DFT results

TaWN2 (space group Cmc21), (110)-oriented surface, 4.1 Å thick; r2SCAN+SOC; electronic density of states near the Fermi level (within about 0.2 eV): 0.541 states/eV per atom
MgHfZn2 (space group Fm-3m), (110) surface, 9.1 Å film; HSE06 (remark: doubtful); electronic density of states near the Fermi level (within about 0.2 eV): 0.462 states/eV per atom
Pt4In, (100)-oriented film, ~9 Å thick ({310} of the parent cubic lattice), outermost Pt replaced by Ir; r2SCAN; electronic density of states near the Fermi level (within about 0.2 eV): 1.139 states/eV per atom
Mg2Ga2Al3 (space group C2/m), (100)-oriented surface, 9.4 Å thick; PBEsol; electronic density of states near the Fermi level (within about 0.2 eV): 0.298 states/eV per atom
Mg2IrSi2 (space group P4/mbm); HSE12s+SOC; electronic density of states near the Fermi level (within about 0.2 eV): 0.121 states/eV per atom
TiMoSe4 (space group Cm), atomically thin sheet, 2 layers thick; LDA; electronic density of states near the Fermi level (within about 0.2 eV): 0.572 states/eV per atom
La3Bi7, (010)-oriented film, ≈13-Å-thick layer; r2SCAN; electronic density of states near the Fermi level (within about 0.2 eV): 0.544 states/eV per atom
Ti3Ni3GeSi2, (10-10)-oriented film, with a thickness of about 10 Å, orientation given in the ordered crystal's own axes; optB88-vdW; electronic density of states near the Fermi level (within about 0.2 eV): 0.753 states/eV per atom
LaAgSb2 (space group P4/nmm), (100)-oriented surface, 8.8 Å thick; PBEsol (remark: doubtful); electronic density of states near the Fermi level (within about 0.2 eV): 0.366 states/eV per atom
Pd5Ag, (010)-oriented film, ≈12-Å-thick layer; HSE06; electronic density of states near the Fermi level (within about 0.2 eV): 0.856 states/eV per atom
AgCuSb (space group I4/mmm); r2SCAN; electronic density of states near the Fermi level (within about 0.2 eV): 0.349 states/eV per atom
AuAg (space group P-6m2), (11-20)-oriented surface, 4.3 Å thick; r2SCAN; electronic density of states near the Fermi level (within about 0.2 eV): 0.244 states/eV per atom
Ag7Cu (space group P4/mmm), (110) surface, 4.0 Å film; r2SCAN; electronic density of states near the Fermi level (within about 0.2 eV): 0.286 states/eV per atom
Ir3Pt (space group R-3m), (11-20)-oriented surface, 4.1 Å thick; HSE03; electronic density of states near the Fermi level (within about 0.2 eV): 1.244 states/eV per atom
VW2GeSi5 (space group Fmm2), (010)-oriented surface, 6.8 Å thick; PBEsol; electronic density of states near the Fermi level (within about 0.2 eV): 0.691 states/eV per atom
TaPt2, (001)-oriented film, thickness ≈ 10 Å, Ni substituted for the outermost Pt; PBEsol; electronic density of states near the Fermi level (within about 0.2 eV): 0.694 states/eV per atom
Zr5NbC5 (space group C2/m), (100)-oriented surface, 4.9 Å thick; r2SCAN; electronic density of states near the Fermi level (within about 0.2 eV): 0.572 states/eV per atom
La4HfAs5 (space group I4), (100) surface, 18.8 Å film; optB88-vdW (remark: doubtful); electronic density of states near the Fermi level (within about 0.2 eV): 0.307 states/eV per atom
GdScSi (space group I4/mmm), (100)-oriented surface, 8.3 Å thick; HSE06; electronic density of states near the Fermi level (within about 0.2 eV): 0.402 states/eV per atom; electron spin polarization in an energy window around EF: 76.19 %; maximum local spin moment: 7.370 μB
Ta6Nb5 (space group C2/m), (100)-oriented surface, 17.6 Å thick; r2SCAN; electronic density of states near the Fermi level (within about 0.2 eV): 1.221 states/eV per atom
Ca2Mg3Au2Ga (space group Cm), (010)-oriented surface, 8.7 Å thick; SOGGA (remark: doubtful); electronic density of states near the Fermi level (within about 0.2 eV): 0.613 states/eV per atom
Ba8La (space group I4/mmm), (100)-oriented surface, 6.3 Å thick; vdW-DF3-opt2; electronic density of states near the Fermi level (within about 0.2 eV): 2.400 states/eV per atom
Ta2Mo (space group C2/m), (100)-oriented surface, 8.0 Å thick; HSE06; electronic density of states near the Fermi level (within about 0.2 eV): 0.817 states/eV per atom
VIrAl2 (space group Fm-3m), (110) surface, 6.4 Å film; HLE17; electronic density of states near the Fermi level (within about 0.2 eV): 0.549 states/eV per atom; electron spin polarization in an energy window around EF: 1.45 %; maximum local spin moment: 2.937 μB